According to HISS, As$_{\mathrm{Al}}$ in sapphire (aluminum(III) oxide) (spin-polarized, total moment 1 μB at charge state +1 and 0 μB at charge state 0) (remark: one charge is never the lowest (negative U); such barriers missed their lab check, and real ones can be far lower) has a classical capture barrier from the configuration-coordinate curves (electron capture at charge +1) of 1.64 eV, a Marcus capture barrier (electron capture at charge +1) of 2.09 eV, a classical capture barrier from the configuration-coordinate curves (hole capture at charge 0) of 1.41 eV and a Marcus capture barrier (hole capture at charge 0) of 0.87 eV.
According to DFT-HSE06, C$_{\mathrm{i}}$ in 3C-carborundum (spin-polarized, total moment 0 μB at charge state +2 and 1 μB at charge state +1) (remark: from an extrapolated curve; such barriers missed their lab check, and real ones can be far lower) has a classical capture barrier from the configuration-coordinate curves (electron capture at charge +2) of 0.15 eV.
At the DD-r2SCAN level, Cr$_{\mathrm{Al}}$ in aluminium nitride (spin-polarized, total moment 2 μB at charge state +1 and 3 μB at charge state 0) (remark: from an extrapolated curve; such barriers missed their lab check, and real ones can be far lower) shows a classical capture barrier from the configuration-coordinate curves (electron capture at charge +1) of 2.41 eV.
According to HISS, N on O's site next to N on O's site in monoclinic HfO2 in P21/c (on the O site with 4 Hf neighbours at a mean 2.20 Å and the O site with 4 Hf neighbours at a mean 2.20 Å, net spin 0 μB at charge 0 and 1 μB at charge -1, in a metastable form at charge 0) (remark: one charge is never the lowest (negative U); a lower electronic state was found; the carrier changes its orbital on the way; from an extrapolated curve; such barriers missed their lab check, and real ones can be far lower) has a classical capture barrier from the configuration-coordinate curves (electron capture at charge 0) of 0.02 eV.